{"formula": "reaction Rh(EtCp)(chd)* → Rh(cyclo[C(CHCH3)CHCHCHCH])(chd)* + H* on Rh(211) precovered with 7.9 O per nm²", "case": "1.78 nm² cell, chd: 1,3-cyclohexadiene", "xc": "harmonic transition-state theory on optB88-vdW//rev-vdW-DF2", "remark": "the same calculation in rev-vdW-DF2 missed its lab check on clean surfaces' barriers; the layer rearranges into a higher form than its reference, and a lower one may exist; an adsorbate's ring lies on the surface, and has nearly left its metal; may be too fast, as any rise to the separated fragments isn't counted", "log₁₀ of the forward rate constant k_f (s⁻¹) at 200 °C": 5.0, "log₁₀ of the forward rate constant k_f (s⁻¹) at 300 °C": 6.4, "log₁₀ of the forward rate constant k_f (s⁻¹) at 400 °C": 7.4}
{"formula": "splitting of Al(C2H5)3* into Al(C2H5)2* and C2H5* on the aluminum-terminated (110) face of Al3Ti already carrying 7.1 adsorbed bromine atoms per square nanometer", "case": "1.4 nm² cell", "xc": "harmonic transition-state theory on rev-vdW-DF2", "remark": "this method missed its lab check on clean surfaces' barriers; the surface itself rearranges; the layer has a lower arrangement that the search missed; the search may have missed a lower arrangement of the layer; may include a further rebuilding of the surface; only an estimate, as no saddle converged; may be too fast, as any rise to the separated fragments isn't counted", "log₁₀ of the forward rate constant k_f (s⁻¹) at 200 °C": -3.8, "log₁₀ of the forward rate constant k_f (s⁻¹) at 300 °C": -1.3, "log₁₀ of the forward rate constant k_f (s⁻¹) at 400 °C": 0.6}
{"formula": "reaction Si2H6* → 2 SiH3* on Ni/Si-terminated NiSi(111) precovered with 1.9 (Cp) per nm²", "case": "1.54 nm² cell", "xc": "harmonic transition-state theory on rev-vdW-DF2", "remark": "this method missed its lab check on clean surfaces' barriers; only an estimate, as no saddle converged", "log₁₀ of the forward rate constant k_f (s⁻¹) at 200 °C": 4.9, "log₁₀ of the forward rate constant k_f (s⁻¹) at 300 °C": 5.8, "log₁₀ of the forward rate constant k_f (s⁻¹) at 400 °C": 6.5, "log10 of the reverse reaction rate per site in s⁻¹ at unit coverages and 300 °C": -6.2, "common logarithm of the reaction probability per surface collision from the gas phase at 300 °C, layer blocking not included": -5.3}
{"formula": "SiH3CH3* → SiH2CH3* + H* on Cl-precovered, Si-terminated Mo3Si(110) (8.9 Cl/nm²)", "case": "1.35 nm² cell", "xc": "harmonic transition-state theory on RPBE//rev-vdW-DF2", "remark": "the layer rearranges into a higher form than its reference, and a lower one may exist; only an estimate, as no saddle converged", "log₁₀ of the forward rate constant k_f (s⁻¹) at 200 °C": -10.9, "log₁₀ of the forward rate constant k_f (s⁻¹) at 300 °C": -7.2, "log₁₀ of the forward rate constant k_f (s⁻¹) at 400 °C": -4.6, "log10 of the reverse reaction rate per site in s⁻¹ at unit coverages and 300 °C": 9.5, "common logarithm of the reaction probability per surface collision from the gas phase at 300 °C, layer blocking not included": -22.7}
{"formula": "reaction Cu(CF2C(O)CHC(CF3)O)(hfac)* → Cu(hfac)* + CF2C(O)CHC(CF3)O* on Al/Cu-terminated η2-CuAl(001) (axes b < c < a)", "case": "hfac: hexafluoroacetylacetonate", "xc": "harmonic transition-state theory on optB88-vdW//rev-vdW-DF2", "remark": "the same calculation in rev-vdW-DF2 missed its lab check on barriers; the barrier may be too low, as DFT didn't follow the whole path", "log₁₀ of the forward rate constant k_f (s⁻¹) at 200 °C": 10.9, "log₁₀ of the forward rate constant k_f (s⁻¹) at 300 °C": 11.2, "log₁₀ of the forward rate constant k_f (s⁻¹) at 400 °C": 11.4, "log10 of the reverse reaction rate per site in s⁻¹ at unit coverages and 300 °C": 2.8}
{"formula": "loss of one I from adsorbed SiI2OC(CH3)(CHC(CH3)(O)) to adsorbed SiIOC(CH3)(CHC(CH3)(O)) plus adsorbed I on Sc/Si-terminated ScSi(010) in the c < a < b setting", "xc": "harmonic transition-state theory on optB88-vdW//rev-vdW-DF2", "remark": "the same calculation in rev-vdW-DF2 missed its lab check on barriers; further bonds break past the saddle", "log₁₀ of the forward rate constant k_f (s⁻¹) at 200 °C": 11.4, "log₁₀ of the forward rate constant k_f (s⁻¹) at 300 °C": 11.7, "log₁₀ of the forward rate constant k_f (s⁻¹) at 400 °C": 11.8, "log10 of the reverse reaction rate per site in s⁻¹ at unit coverages and 300 °C": 2.2}
{"formula": "reaction Ti(N(CH3)2)2Cl2* → Ti(N(CH3)2)Cl2* + N(CH3)2* on Al-terminated γ-TiAl(110) precovered with 3.7 CH3CH(CH2)CH3 per nm²", "case": "1.37 nm² cell", "xc": "harmonic transition-state theory on RPBE//rev-vdW-DF2", "remark": "the surface itself rearranges; the layer rearranges into a higher form than its reference, and a lower one may exist; may include a further rebuilding of the surface; may be too fast, as any rise to the separated fragments isn't counted; the reactant is unbound in this method, so this means little", "log₁₀ of the forward rate constant k_f (s⁻¹) at 200 °C": -42.8, "log₁₀ of the forward rate constant k_f (s⁻¹) at 300 °C": -33.9, "log₁₀ of the forward rate constant k_f (s⁻¹) at 400 °C": -27.6}
{"formula": "the reaction Zr(CH2)(CH3)Cp2* → Zr(CH3)Cp2* + CH2* on Si-terminated ZrSi2(021) (axes c < a < b)", "xc": "harmonic transition-state theory on RPBE//rev-vdW-DF2", "log₁₀ of the forward rate constant k_f (s⁻¹) at 200 °C": 3.5, "log₁₀ of the forward rate constant k_f (s⁻¹) at 300 °C": 4.9, "log₁₀ of the forward rate constant k_f (s⁻¹) at 400 °C": 5.9, "log10 of the reverse reaction rate per site in s⁻¹ at unit coverages and 300 °C": 9.9}
{"formula": "reaction ScCp2Cl* → ScCp2* + Cl* on Al/Sc-terminated Al3Sc(111) precovered with 6.9 Cl per nm²", "case": "2.03 nm² cell", "xc": "harmonic transition-state theory on rev-vdW-DF2", "remark": "this method missed its lab check on clean surfaces' barriers; an adsorbed state may be short-lived; the barrier may be too high, as the path starts above the reactants' lowest state; may be too fast, as any rise to the separated fragments isn't counted", "log₁₀ of the forward rate constant k_f (s⁻¹) at 200 °C": 2.6, "log₁₀ of the forward rate constant k_f (s⁻¹) at 300 °C": 4.2, "log₁₀ of the forward rate constant k_f (s⁻¹) at 400 °C": 5.2}
{"formula": "HCN(ads) → CH(ads) + N(ads) on Si-terminated NbSi2(10-12) at an N precoverage of 2.0 nm⁻²", "case": "1.53 nm² cell", "xc": "harmonic transition-state theory on rev-vdW-DF2", "remark": "this method missed its lab check on clean surfaces' barriers; the surface itself rearranges; the search may have missed a lower arrangement of the layer", "log₁₀ of the forward rate constant k_f (s⁻¹) at 200 °C": 2.7, "log₁₀ of the forward rate constant k_f (s⁻¹) at 300 °C": 4.6, "log₁₀ of the forward rate constant k_f (s⁻¹) at 400 °C": 5.8, "log10 of the reverse reaction rate per site in s⁻¹ at unit coverages and 300 °C": -1.9}
{"formula": "CH3NCH2* → CH3NCH* + H* on the Si-terminated Mo5Si3(110) surface", "xc": "harmonic transition-state theory on r2SCAN+rVV10//rev-vdW-DF2", "remark": "the same calculation in rev-vdW-DF2 missed its lab check on barriers; the barrier may be too low, as DFT didn't follow the whole path", "log₁₀ of the forward rate constant k_f (s⁻¹) at 200 °C": 2.4, "log₁₀ of the forward rate constant k_f (s⁻¹) at 300 °C": 4.5, "log₁₀ of the forward rate constant k_f (s⁻¹) at 400 °C": 6.0, "log10 of the reverse reaction rate per site in s⁻¹ at unit coverages and 300 °C": 4.4, "reactive sticking coefficient at 300 °C (log10)": 0.0}
{"formula": "reaction Ir(acac)* → Ir* + acac* on Ir(100)", "case": "acac: acetylacetonate", "xc": "harmonic transition-state theory on r2SCAN+rVV10//rev-vdW-DF2", "remark": "the same calculation in rev-vdW-DF2 missed its lab check on barriers; no saddle was found on the path", "log₁₀ of the forward rate constant k_f (s⁻¹) at 200 °C": 4.4, "log₁₀ of the forward rate constant k_f (s⁻¹) at 300 °C": 6.2, "log₁₀ of the forward rate constant k_f (s⁻¹) at 400 °C": 7.4, "log10 of the reverse reaction rate per site in s⁻¹ at unit coverages and 300 °C": 7.4}
{"formula": "C2H4* → CH2CH* + H* on Al/Cu-terminated θ-CuAl2(101)", "xc": "harmonic transition-state theory on RPBE//rev-vdW-DF2", "log₁₀ of the forward rate constant k_f (s⁻¹) at 200 °C": 0.4, "log₁₀ of the forward rate constant k_f (s⁻¹) at 300 °C": 2.6, "log₁₀ of the forward rate constant k_f (s⁻¹) at 400 °C": 4.1, "log10 of the reverse reaction rate per site in s⁻¹ at unit coverages and 300 °C": 1.5, "reactive sticking coefficient at 300 °C (log10)": -14.9}
{"formula": "the reaction Hdmap* → dmap* + H* on Al-terminated Ni2Al3(10-11)", "case": "Hdmap: 1-dimethylamino-2-propanol, dmap: 1-dimethylamino-2-propoxide", "xc": "harmonic transition-state theory on rev-vdW-DF2", "remark": "this method missed its lab check on barriers", "log₁₀ of the forward rate constant k_f (s⁻¹) at 200 °C": 12.2, "log₁₀ of the forward rate constant k_f (s⁻¹) at 300 °C": 12.3, "log₁₀ of the forward rate constant k_f (s⁻¹) at 400 °C": 12.4, "log10 of the reverse reaction rate per site in s⁻¹ at unit coverages and 300 °C": -3.5, "reactive sticking coefficient at 300 °C (log10)": 0.0}
{"formula": "loss of one H atom from adsorbed CH3NCH to the Al/Ru-terminated RuAl(110) surface, leaving CH3NC* and H*", "xc": "harmonic transition-state theory on rev-vdW-DF2", "remark": "this method missed its lab check on barriers", "log₁₀ of the forward rate constant k_f (s⁻¹) at 200 °C": 8.7, "log₁₀ of the forward rate constant k_f (s⁻¹) at 300 °C": 9.8, "log₁₀ of the forward rate constant k_f (s⁻¹) at 400 °C": 10.6, "log10 of the reverse reaction rate per site in s⁻¹ at unit coverages and 300 °C": 6.8}
{"formula": "the reaction MoI4* → MoI3* + I* on Mo(110) precovered with 7.1 CH3 per nm²", "case": "1.12 nm² cell", "xc": "harmonic transition-state theory on optB88-vdW//rev-vdW-DF2", "remark": "the same calculation in rev-vdW-DF2 missed its lab check on clean surfaces' barriers; the layer rearranges into a higher form than its reference, and a lower one may exist; an adsorbed state may be short-lived; may be too fast, as any rise to the separated fragments isn't counted", "log₁₀ of the forward rate constant k_f (s⁻¹) at 200 °C": 6.6, "log₁₀ of the forward rate constant k_f (s⁻¹) at 300 °C": 7.7, "log₁₀ of the forward rate constant k_f (s⁻¹) at 400 °C": 8.4}
{"formula": "reaction Al(EtCp)I* → AlI* + (EtCp)* on Al/Co-terminated CoAl(110)", "xc": "harmonic transition-state theory on r2SCAN+rVV10//rev-vdW-DF2", "remark": "the same calculation in rev-vdW-DF2 missed its lab check on barriers; an adsorbate's ring lies on the surface, and has nearly left its metal; the energy of spin polarization is rev-vdW-DF2's; the slab's lower magnetic state isn't used", "log₁₀ of the forward rate constant k_f (s⁻¹) at 200 °C": 6.7, "log₁₀ of the forward rate constant k_f (s⁻¹) at 300 °C": 7.8, "log₁₀ of the forward rate constant k_f (s⁻¹) at 400 °C": 8.6}
{"formula": "surface reaction WCl6* → WCl5* + Cl* on silicon-terminated tetragonal WSi2(112) precovered with 3.2 N(CH3)2/nm²", "case": "1.24 nm² cell", "xc": "harmonic transition-state theory on rev-vdW-DF2", "remark": "this method missed its lab check on clean surfaces' barriers; it may split as it lands; may be too fast, as any rise to the separated fragments isn't counted", "log₁₀ of the forward rate constant k_f (s⁻¹) at 200 °C": 11.6, "log₁₀ of the forward rate constant k_f (s⁻¹) at 300 °C": 11.8, "log₁₀ of the forward rate constant k_f (s⁻¹) at 400 °C": 11.9}
{"formula": "surface reaction SiH3N(CH3)2* → SiH2N(CH3)2* + H* on silicon-terminated tetragonal MoSi2(112) precovered with 1.8 C6H6/nm²", "case": "1.65 nm² cell", "xc": "harmonic transition-state theory on rev-vdW-DF2", "remark": "this method missed its lab check on clean surfaces' barriers; an adsorbed state may be short-lived; the barrier may be too high, as the path starts above the reactants' lowest state; may be too fast, as any rise to the separated fragments isn't counted", "log₁₀ of the forward rate constant k_f (s⁻¹) at 200 °C": 7.3, "log₁₀ of the forward rate constant k_f (s⁻¹) at 300 °C": 8.4, "log₁₀ of the forward rate constant k_f (s⁻¹) at 400 °C": 9.2}
{"formula": "the reaction BH2N(C(CH3)(NCH3))(CH3)* → BHN(C(CH3)(NCH3))(CH3)* + H* on Ni(111)", "xc": "harmonic transition-state theory on RPBE//rev-vdW-DF2", "remark": "a lower, chelated state may have been missed", "log₁₀ of the forward rate constant k_f (s⁻¹) at 200 °C": 13.0, "log₁₀ of the forward rate constant k_f (s⁻¹) at 300 °C": 13.1, "log₁₀ of the forward rate constant k_f (s⁻¹) at 400 °C": 13.1}
{"formula": "reaction Hf(HCl)Cp(NH)Cl2* → HfCp(NH)Cl2* + HCl* on Hf/N-terminated HfN(100)", "xc": "harmonic transition-state theory on r2SCAN+rVV10//rev-vdW-DF2", "remark": "the same calculation in rev-vdW-DF2 missed its lab check on barriers; an adsorbate's ring lies on the surface, and has nearly left its metal; the barrier may be far too high, as the path may not begin at the reactant's lowest pose; only an estimate, as no saddle converged; a reactant or product has no intact minimum", "log₁₀ of the forward rate constant k_f (s⁻¹) at 200 °C": 6.5, "log₁₀ of the forward rate constant k_f (s⁻¹) at 300 °C": 7.5, "log₁₀ of the forward rate constant k_f (s⁻¹) at 400 °C": 8.3}
{"formula": "elementary step SiFCH3* → SiCH3* + F* on the Si-terminated (210) surface of HfSi (cell with b < c < a)", "xc": "harmonic transition-state theory on r2SCAN+rVV10//rev-vdW-DF2", "remark": "the same calculation in rev-vdW-DF2 missed its lab check on barriers", "log₁₀ of the forward rate constant k_f (s⁻¹) at 200 °C": 11.1, "log₁₀ of the forward rate constant k_f (s⁻¹) at 300 °C": 11.4, "log₁₀ of the forward rate constant k_f (s⁻¹) at 400 °C": 11.6, "log10 of the reverse reaction rate per site in s⁻¹ at unit coverages and 300 °C": 11.4}
{"formula": "the reaction Ru(C2H5)(Cp)* → Ru(Cp)* + C2H5* on Ru(10-11)", "xc": "harmonic transition-state theory on r2SCAN+rVV10//rev-vdW-DF2", "remark": "the same calculation in rev-vdW-DF2 missed its lab check on barriers; an adsorbate's ring lies on the surface, and has nearly left its metal; the barrier may be too low, as DFT didn't follow the whole path; the barrier may be far too high, as the path may not begin at the reactant's lowest pose", "log₁₀ of the forward rate constant k_f (s⁻¹) at 200 °C": 6.2, "log₁₀ of the forward rate constant k_f (s⁻¹) at 300 °C": 7.3, "log₁₀ of the forward rate constant k_f (s⁻¹) at 400 °C": 8.0}
{"formula": "CH3CH(CH3)O* → CH3C(CH3)O* + H* on Co(0001)", "xc": "harmonic transition-state theory on r2SCAN+rVV10//rev-vdW-DF2", "remark": "the same calculation in rev-vdW-DF2 missed its lab check on barriers", "log₁₀ of the forward rate constant k_f (s⁻¹) at 200 °C": 4.1, "log₁₀ of the forward rate constant k_f (s⁻¹) at 300 °C": 5.6, "log₁₀ of the forward rate constant k_f (s⁻¹) at 400 °C": 6.7, "log10 of the reverse reaction rate per site in s⁻¹ at unit coverages and 300 °C": 7.6}